DFT results

At the HSE06+D3(BJ) level, ε-indium monoselenide (remark: doubtful: it includes the strain energy of another functional's geometry) shows an energy relative to the R3m structure of -0.08 meV/atom.

According to DFT (PBEsol), Zn2SSe [P3m1, no. 156] has an energy relative to the R3m structure of 3.29 meV/atom.